Simulation summary

tetragonal Cu2O4Sr (I41/a, No. 88), self-trapped hole (STH) / r2SCAN (remark: no self-trapped carrier was found) / self-trapping energy E_ST 0.00 eV
monoclinic F13Hf2Na5 (C2/m, No. 12), electron self-trapping / r2SCAN / self-trapping energy E_ST 1.27 eV / E_c − E_t 2.96 eV / structural distortion energy ΔE_dist 1.69 eV / hopping activation energy E_a 0.42 eV
monoclinic BaCl6Pt (C2/c, No. 15), self-trapped hole (STH) / r²SCAN+rVV10 / self-trapping energy E_ST 0.34 eV / level position above the VBM 1.15 eV / structural distortion energy ΔE_dist 0.81 eV
MgZnS2 (Pmc21), self-trapped electron / r2SCAN (remark: no self-trapped carrier was found) / self-trapping energy E_ST 0.00 eV
chalcopyrite As2CdSi, self-trapped hole (STH) / r2SCAN (remark: no self-trapped carrier was found) / self-trapping energy E_ST 0.00 eV
InGa3N4 (P-43m), self-trapped electron / r2SCAN (remark: no self-trapped carrier was found) / self-trapping energy E_ST 0.00 eV
inverse spinel Ga2MgO4 (Imma, No. 74), self-trapped hole (STH) / r2SCAN / self-trapping energy E_ST 0.63 eV / level position above the VBM 1.82 eV / structural distortion energy ΔE_dist 1.19 eV / hopping activation energy E_a 0.04 eV
beta-SnSe (Cmcm), self-trapped electron / r²SCAN+rVV10 (remark: By its imaginary polar vibration the perfect crystal would distort at 0 K, and these numbers are for the undistorted form; no self-trapped carrier was found) / self-trapping energy E_ST 0.00 eV
BiCuS2 (Pnma), self-trapped electron / r²SCAN+rVV10 (remark: no self-trapped carrier was found) / self-trapping energy E_ST 0.00 eV
monoclinic Mg2O8Pt3 (C2/m, No. 12), electron self-trapping / r2SCAN / self-trapping energy E_ST 0.55 eV / E_c − E_t 1.51 eV / structural distortion energy ΔE_dist 0.96 eV
tetragonal Ag2S4SnZn (I-42m, No. 121), self-trapped hole (STH) / r2SCAN (remark: no self-trapped carrier was found) / self-trapping energy E_ST 0.00 eV
fresnoite (Ba2O8Si2Ti), electron self-trapping / r2SCAN / self-trapping energy E_ST 1.14 eV / E_c − E_t 2.37 eV / structural distortion energy ΔE_dist 1.23 eV / hopping activation energy E_a 0.48 eV
monoclinic O2Si (Cc, No. 9), electron self-trapping / r2SCAN (remark: no self-trapped carrier was found) / self-trapping energy E_ST 0.00 eV
half-Heusler VRuSb (F-43m), self-trapped hole / r2SCAN (remark: no self-trapped carrier was found) / self-trapping energy E_ST 0.00 eV
monoclinic Ba4Ga2O7 (P21/c, No. 14), self-trapped hole (STH) / r2SCAN / self-trapping energy E_ST 0.75 eV / level position above the VBM 2.09 eV / structural distortion energy ΔE_dist 1.34 eV
monoclinic NaS2Sb (C2/c, No. 15), self-trapped hole (STH) / r2SCAN (remark: no self-trapped carrier was found) / self-trapping energy E_ST 0.00 eV
gamma-InSe (R3m), self-trapped hole / r²SCAN+rVV10 (remark: no self-trapped carrier was found) / self-trapping energy E_ST 0.00 eV
orthorhombic MgO4Se (Cmcm, No. 63), self-trapped hole (STH) / r2SCAN / self-trapping energy E_ST 0.73 eV / level position above the VBM 2.09 eV / structural distortion energy ΔE_dist 1.36 eV
tetragonal Al2CS (P-4m2, No. 115), electron self-trapping / r2SCAN (remark: no self-trapped carrier was found) / self-trapping energy E_ST 0.00 eV
rhombohedral AlCuP2Se6 (R3, No. 146), electron self-trapping / r²SCAN+rVV10 (remark: no self-trapped carrier was found) / self-trapping energy E_ST 0.00 eV
luzonite-type As4GaIn3 (P-43m, No. 215), electron self-trapping / r²SCAN+rVV10 (remark: no self-trapped carrier was found) / self-trapping energy E_ST 0.00 eV
orthorhombic O5Se2Zn (Pbcn, No. 60), electron self-trapping / r2SCAN / self-trapping energy E_ST 1.27 eV / E_c − E_t 2.98 eV / structural distortion energy ΔE_dist 1.71 eV / hopping activation energy E_a 0.61 eV
monoclinic BaCuP3Si2 (P21/m, No. 11), electron self-trapping / r2SCAN (remark: no self-trapped carrier was found) / self-trapping energy E_ST 0.00 eV
Cu2TiSe3 (C2/m), self-trapped hole / r2SCAN (remark: no self-trapped carrier was found) / self-trapping energy E_ST 0.00 eV
orthorhombic GaNOZn (Pca21, No. 29), electron self-trapping / r2SCAN (remark: no self-trapped carrier was found) / self-trapping energy E_ST 0.00 eV
monoclinic C6H5Cu2N5 (P21/c, No. 14), self-trapped hole (STH) / r²SCAN+rVV10 (remark: no self-trapped carrier was found) / self-trapping energy E_ST 0.00 eV
C20H44Li2N4 (P-1), self-trapped electron / r²SCAN+rVV10 (remark: no self-trapped carrier was found) / self-trapping energy E_ST 0.00 eV
hexagonal Mg2Mo3O8 (P63mc, No. 186), electron self-trapping / r2SCAN / self-trapping energy E_ST 0.31 eV / E_c − E_t 0.74 eV / structural distortion energy ΔE_dist 0.43 eV
tetragonal AsB2P (P-4m2, No. 115), self-trapped hole (STH) / r2SCAN (remark: no self-trapped carrier was found) / self-trapping energy E_ST 0.00 eV
AlN, electron self-trapping / r2SCAN (remark: no self-trapped carrier was found) / self-trapping energy E_ST 0.00 eV
tetragonal AgKO (I4/mmm, No. 139), electron self-trapping / r2SCAN (remark: no self-trapped carrier was found) / self-trapping energy E_ST 0.00 eV
monoclinic N2O6Pd (P21/c, No. 14), self-trapped hole (STH) / r²SCAN+rVV10 / self-trapping energy E_ST 0.16 eV / level position above the VBM 0.74 eV / structural distortion energy ΔE_dist 0.58 eV / hopping activation energy E_a 0.07 eV